According to PBEsol, Sn₂CuAs₃ (No. 9) has a bulk modulus B_0 of 63 GPa.